Simulation summary

According to r²SCAN+rVV10, BiRhTe (bismuth rhodium telluride) [No. 198] (temperature: 300) has a lattice contribution to the c-axis thermal conductivity at 300 K from Boltzmann transport theory at the r2SCAN level of 10.98 W m-1 K-1.

At the DFT (r2SCAN) level, ZrGeO₄ [No. 88] (temperature: 300) shows a lattice contribution to the c-axis thermal conductivity at 300 K from Boltzmann transport theory at the r2SCAN level of 9.53 W m-1 K-1.

At the r²SCAN+rVV10 level, K₅SnP₃ (potassium tin phosphide) [No. 14] (temperature: 300) shows a lattice contribution to the c-axis thermal conductivity at 300 K from Boltzmann transport theory at the r2SCAN level of 0.64 W m-1 K-1.

At the r²SCAN+rVV10 level, InGaSiSe2 [P3m1] (temperature: 300) shows a lattice contribution to the c-axis thermal conductivity at 300 K from Boltzmann transport theory at the r2SCAN level of 0.75 W m-1 K-1.

According to DFT (r2SCAN), Li2ScMgSnSb [R3m] (temperature: 300, grain: 50) has a lattice contribution to the c-axis thermal conductivity at 300 K from Boltzmann transport theory at the r2SCAN level of 9.72 W m-1 K-1 and a proportion of κ_lat remaining with grain-boundary scattering in 50 nm grains at 300 K (r²SCAN meta-GGA) of 30 %.

At the DFT (r2SCAN) level, Zn₃BeS₄ (zinc beryllium sulfide) [No. 215] (temperature: 300) shows a lattice contribution to the c-axis thermal conductivity at 300 K from Boltzmann transport theory at the r2SCAN level of 18.13 W m-1 K-1.

In the lab, ZnO (P63mc) shows a thermal conductivity of 54 W/(m K) (single crystal, along c, 300 K). At the DFT (r2SCAN) level, B3 ZnO (temperature: 300) shows a lattice contribution to the c-axis thermal conductivity at 300 K from Boltzmann transport theory at the r2SCAN level of 53.15 W m-1 K-1 and an increase in κL from natural abundance to isotopically pure at 300 K in r2SCAN of 12.4 %.

According to DFT (r2SCAN), ordered Mg₀.₂₅Zn₀.₇₅O [No. 215] (temperature: 300, grain: 20) has a lattice contribution to the c-axis thermal conductivity at 300 K from Boltzmann transport theory at the r2SCAN level of 34.48 W m-1 K-1.

At the r²SCAN+rVV10 level, WMoSe₂S₂ [No. 26] (temperature: 300) shows a lattice contribution to the c-axis thermal conductivity at 300 K from Boltzmann transport theory at the r2SCAN level of 3.32 W m-1 K-1.

According to r²SCAN+rVV10, WFeSi (tungsten iron silicide) [No. 216] (temperature: 300) has a lattice contribution to the c-axis thermal conductivity at 300 K from Boltzmann transport theory at the r2SCAN level of 40.68 W m-1 K-1.

At the DFT (r2SCAN) level, InAl3As4 [I-42m] (temperature: 300) shows a lattice contribution to the c-axis thermal conductivity at 300 K from Boltzmann transport theory at the r2SCAN level of 25.60 W m-1 K-1.

At the DFT (r2SCAN) level, CuAu2TaTe4 [P-42m] (temperature: 300) shows a lattice contribution to the c-axis thermal conductivity at 300 K from Boltzmann transport theory at the r2SCAN level of 2.32 W m-1 K-1.